Simulation summary

formula; symmetry; case; method; remark; result
monoclinic ZrO2; -; W_Zr, charge -1, spin 3/2, about C1 symmetry, nucleus: O with 2 Zr at 2.03 to 2.08 Å and 1 W at 2.06 Å, 2.06 Å from the atom with the most spin; r²SCAN on HSE06 geometries; -; "quadrupolar coupling constant χ of oxygen-17 -1.37 MHz; spin-up minus spin-down electron count in the atom's Voronoi cell 0.087 electrons"
corundum (Al2O3); -; Y_Al-Y_Al associate, charge +2, spin 1, about C1 symmetry, nucleus: O with 3 Al at 1.85 to 1.90 Å and 1 Y at 2.15 Å, 2.28 Å from the atom with the most spin; r²SCAN on HSE06 geometries; -; "quadrupolar coupling constant χ of oxygen-17 -1.97 MHz; spin-up minus spin-down electron count in the atom's Voronoi cell 0.162 electrons"
β-Ga2O3; C2/m; K on Ga's site, charge +2, spin 2, on the Ga site with 4 O at a mean 1.84 Å, about C1 symmetry, nucleus: O with 2 Ga at 1.87 to 1.96 Å and 1 K at 2.36 Å, 3.69 Å from the atom with the most spin; r²SCAN on HSE06 geometries; "a lower, rearranged state exists; the ground state is unsure"; "quadrupolar coupling constant χ of oxygen-17 -11.4 MHz; spin-up minus spin-down electron count in the atom's Voronoi cell 0.737 electrons"
tetragonal TiSrO3; -; Ir_Ti, charge 0, spin 1/2, about C1 symmetry, nucleus: O with 1 Ir at 1.96 Å, 1 Ti at 1.99 Å and 2 Sr at 2.67 Å, 1.96 Å from the atom with the most spin; r²SCAN on HSE06 geometries; some of the distortion may be the host's own; "quadrupolar coupling constant χ of oxygen-17 -5.00 MHz; spin-up minus spin-down electron count in the atom's Voronoi cell 0.091 electrons"
cubic In2O3; -; Cr_In, charge +2, spin 1/2, on the In site with 6 O at a mean 2.19 Å, about C2 symmetry, nucleus: O with 1 Cr at 1.82 Å and 3 In at 2.32 to 2.36 Å, 1.82 Å from the atom with the most spin, mean of 2 alike; hybrid DFT (HSE06); the sign means little, as η is near 1; "quadrupolar coupling constant χ of oxygen-17 3.67 MHz; η_EFG 0.90"
A-La2O3; -; Cu_La, charge -1, spin 1/2, about Cs symmetry, nucleus: O with 1 Cu at 2.12 Å and 5 La at 2.63 to 2.94 Å, 2.12 Å from the atom with the most spin; r²SCAN on HSE06 geometries; -; "quadrupolar coupling constant χ of oxygen-17 -3.92 MHz; spin-up minus spin-down electron count in the atom's Voronoi cell 0.127 electrons"
B4 ZnO; -; Cu_Zn-Mg_Zn associate, charge +1, spin 1, about C1 symmetry, nucleus: O with 1 Cu at 1.89 Å, 1 Mg at 1.97 Å and 2 Zn at 2.03 to 2.04 Å, 1.89 Å from the atom with the most spin; DD-PBE0 on HSE06 geometries; the sign means little, as η is near 1; quadrupolar coupling constant χ of oxygen-17 3.20 MHz
monoclinic HfO2; P21/c; Te on O's site, charge -1, spin 1/2, on the O site with 3 Hf at a mean 2.08 Å, about C1 symmetry, nucleus: O with 4 Hf at 2.13 to 2.21 Å, 2.13 Å from the atom with the most spin; r²SCAN on HSE06 geometries; -; "quadrupolar coupling constant χ of oxygen-17 -1.08 MHz; spin-up minus spin-down electron count in the atom's Voronoi cell 0.041 electrons"
alpha-quartz SiO2; P3221; Be_Si, charge -1, spin 1/2, about C1 symmetry, nucleus: O with 2 Si at 1.61 to 1.62 Å, 2.66 Å from the atom with the most spin; r²SCAN on HSE06 geometries; -; "quadrupolar coupling constant χ of oxygen-17 -5.29 MHz; spin-up minus spin-down electron count in the atom's Voronoi cell 0.013 electrons"
MgO; Fm-3m; Ti on Mg's site next to a vacancy of Mg, charge +1, spin 1/2, about Cs symmetry, nucleus: O with 6 Mg at 2.08 to 2.14 Å, 2.94 Å from the atom with the most spin, mean of 2 alike; r²SCAN on HSE06 geometries; HSE06, which gave the structure, may spread the hole too far; "quadrupolar coupling constant χ of oxygen-17 -0.73 MHz; spin-up minus spin-down electron count in the atom's Voronoi cell 0.034 electrons"
tetragonal ZrSiO4; I41/amd; N_O-P_Si associate, charge -1, spin 1/2, about C1 symmetry, nucleus: O with 1 Si at 1.61 Å and 2 Zr at 2.19 to 2.21 Å, 2.21 Å from the atom with the most spin; r²SCAN on HSE06 geometries; "this charge is never the stable one; the sign means little, as η is near 1"; quadrupolar coupling constant χ of oxygen-17 -2.50 MHz
C-type Y2O3; -; Al_Y-V_O associate, charge -1, spin 1/2, on the Y site with 6 O at a mean 2.28 Å, about C1 symmetry, nucleus: O with 1 Al at 1.80 Å and 3 Y at 2.30 to 2.39 Å, 4.39 Å from the atom with the most spin; r²SCAN on HSE06 geometries; the sign means little, as η is near 1; quadrupolar coupling constant χ of oxygen-17 -0.80 MHz
ordered Hf0.5Zr0.5O2; Pc; La_Zr-Ta_Hf associate, polar orthorhombic phase, Hf and Zr in alternate (001) planes, charge -1, spin 1/2, about C1 symmetry, nucleus: O with 1 Hf at 2.07 Å, 2 Zr at 2.19 to 2.20 Å and 1 Ta at 2.30 Å, 2.3 Å from the atom with the most spin; PBEsol on HSE06 geometries; the sign means little, as η is near 1; quadrupolar coupling constant χ of oxygen-17 1.01 MHz
zircon-type HfSiO4; -; Al_Si-H_i associate, charge +1, spin 1/2, about C1 symmetry, nucleus: O with 1 Al at 1.81 Å and 2 Hf at 2.20 to 2.33 Å, with the most spin; r²SCAN on HSE06 geometries; -; "quadrupolar coupling constant χ of oxygen-17 -11.1 MHz; spin-up minus spin-down electron count in the atom's Voronoi cell 0.674 electrons"
rutile TiO2; P42/mnm; Tc on Ti's site, charge -2, spin 3/2, about Cs symmetry, nucleus: O with 2 Ti at 1.86 to 1.94 Å and 1 Tc at 2.05 Å, 2.05 Å from the atom with the most spin, mean of 2 alike; r²SCAN on HSE06 geometries; this charge is never the stable one; "quadrupolar coupling constant χ of oxygen-17 -2.63 MHz; spin-up minus spin-down electron count in the atom's Voronoi cell 0.041 electrons"
IGZO; P2/m; substitutional technetium impurity at the gallium site, Ga and Zn ordered in rows, charge +1, spin 3/2, about Cs symmetry, nucleus: O with 1 Ga at 1.87 Å, 1 Tc at 1.96 Å and 1 Zn at 2.05 Å, 1.96 Å from the atom with the most spin, mean of 2 alike; r²SCAN on HSE06 geometries; -; "quadrupolar coupling constant χ of oxygen-17 4.94 MHz; spin-up minus spin-down electron count in the atom's Voronoi cell 0.138 electrons"